First-principles data

| Formula | Space group | Case | Theory | Remark | Result |
|---|---|---|---|---|---|
| tetragonal perovskite BaTiO₃ | - | substitutional As on the O site, substitution at the 1b Wyckoff site, 2-fold coordinated by titanium, mean distance 2.05 Å, chemical potentials set to those of the pure elements | HSE06 | the perfect host is probably unstable at 0 K; an unsure finite-size correction; not checked against measurements | charge-state +5 formation energy (E_F at the VB maximum) -2.24 eV |
| α-Al2O3 | R-3c | Zn on Al's site next to interstitial H, charge 0, atom: O with 3 Al at 1.82 to 1.88 Å and 1 Zn at 2.28 Å, 2.3 Å from the defect | HSE06 ΔSCF on r²SCAN geometries | such values missed their lab check | binding-energy shift of the O 1s photoemission peak from its position in the defect-free material -0.49 eV |
| otherwise H-terminated 4H-SiC(000-1) with bilayer steps | - | reaction Si2H6(g) → SiH3* + SiH3* (dissociative adsorption; SiH3 goes to the C atom and SiH3 to the Si atom) at an atom of a step's edge and a top atom bonded to it (bare Si and bare C), 2.62 nm² supercell | transition-state theory on RPBE//r²SCAN+rVV10 | r2SCAN+rVV10 missed its lab check on barriers | log10(rate/s⁻¹) per free site from the gas at 1 Torr, 1100 °C -0.5; log10(rate/s⁻¹) per free site from the gas at 1 Torr, 1350 °C -0.2; log10(rate/s⁻¹) per free site from the gas at 1 Torr, 1600 °C 0.1 |
| clean W(110) single-crystal surface | - | ordered monolayer of the phosphonic acid C6H7O3P (R-PO(OH)2 → RPO3H* + ½ H2, R = phenyl) | BEEF-vdW on rev-vdW-DF2 geometries | this kind of calculation missed its lab check | coverage Γ of lowest E per molecule (tested at 3.54, 4.04 and 4.72) 3.54 molecules/nm² |
| bixbyite In₂O₃ | Ia-3, no. 206 | substitutional Li on the In site, charge -1, spin 1/2, on the In site with 6 O at a mean 2.19 Å, about C1 symmetry, nucleus: In with 6 O at 2.13 to 2.26 Å, 2.26 Å from the atom with the most spin | r²SCAN on HSE06 geometries | this charge is never the stable one; the isotropic part lacks core polarization | ¹¹⁵In isotropic hyperfine constant -72.9 MHz; axial hyperfine parameter b for indium-115 (with A∥ = a + 2b) -2.64 MHz |
| Si | - | B on a lattice site adjacent to Zn on a lattice site, total spin moment of 0 μB in the -1 charge state and 1 μB in the -2 charge state | r²SCAN + one-dimensional multiphonon theory with HSE06 coupling | the pair isn't bound at some charges; the carrier changes its orbital on the way; such values missed their lab check badly, and real capture can be far faster | direct multiphonon electron capture cross-section at 300 K, charge state -1 1.3e-16 cm² |
| GaN | - | As at an interstitial site | DD-RSH-CAM | - | r_min(As–N), charge state q = +3 1.78 Å; r_min(As–N), charge state q = +1 1.85 Å; r_min(As–N), charge state q = 0 1.76 Å; r_min(As–N), charge state q = -1 1.83 Å |
| gaseous YI⁺ | - | doublet, cation of: yttrium monoiodide | ωB97X-D3(BJ) | - | ZPE correction 0.018 eV; vibrational frequency (harmonic) 288 cm-1 |